Computed values

Formula; Space group; Method; Result
Ti3MnRu2; P4/mmm; r2SCAN; "mean Bader charge (Ti) 1.31 e; mean Bader charge (Mn) -0.89 e; mean Bader charge (Ru) -1.52 e"
YPt2Sn; P21/m; r2SCAN; "mean Bader charge (Y) 1.83 e; mean Bader charge (Pt) -1.25 e; mean Bader charge (Sn) 0.67 e"